Computed values

ordered Ba0.5Sr0.5Tl3 [P-6m2]
functional: r2SCAN
width of the photon-energy range with indefinite permittivity: 0.00 eV
chroma C*: 3
lightness L*: 87
CIELAB red–green component: 0.00
CIELAB yellow-blue coordinate b*: 3
plasma energy (minimum over polarisation directions): 3.66 eV

alpha-ThNi2P2
functional: r2SCAN
width of the photon-energy range with indefinite permittivity: 0.00 eV
chroma C*: 2
lightness L*: 72
CIELAB red–green component: -1
CIELAB yellow-blue coordinate b*: -2
plasma energy (minimum over polarisation directions): 2.31 eV

Bi1 Li2 Pd2 [R-3m]
functional: r2SCAN
width of the photon-energy range with indefinite permittivity: 0.00 eV
chroma C*: 17
lightness L*: 82
CIELAB red–green component: 1
CIELAB yellow-blue coordinate b*: 17
plasma energy (minimum over polarisation directions): 4.09 eV

beta-silver telluride [P2_1/c]
functional: r2SCAN
width of the photon-energy range with indefinite permittivity: 0.00 eV
chroma C*: 3
lightness L*: 71
CIELAB red–green component: 0.00
CIELAB yellow-blue coordinate b*: -3
fraction of incident solar radiation absorbed by a flat surface: 59 %

Sc2WAlC2 [P63/mmc]
functional: r2SCAN
width of the photon-energy range with indefinite permittivity: 0.00 eV
chroma C*: 5
lightness L*: 75
CIELAB red–green component: 3
CIELAB yellow-blue coordinate b*: 4
plasma energy (minimum over polarisation directions): 1.69 eV

BiSb [R-3m]
functional: r2SCAN+rVV10
width of the photon-energy range with indefinite permittivity: 0.00 eV
chroma C*: 3
lightness L*: 90
CIELAB red–green component: -3
CIELAB yellow-blue coordinate b*: -2
plasma energy (minimum over polarisation directions): 2.02 eV

Hg2 In3 Se2 Ta1 [P-6m2]
functional: r2SCAN+rVV10
width of the photon-energy range with indefinite permittivity: 0.00 eV
chroma C*: 7
lightness L*: 88
CIELAB red–green component: -3
CIELAB yellow-blue coordinate b*: 7
plasma energy (minimum over polarisation directions): 1.50 eV

PdAsS [Pca21]
functional: r2SCAN
width of the photon-energy range with indefinite permittivity: 0.00 eV
chroma C*: 5
lightness L*: 73
CIELAB red–green component: 4
CIELAB yellow-blue coordinate b*: 3
plasma energy (minimum over polarisation directions): 2.90 eV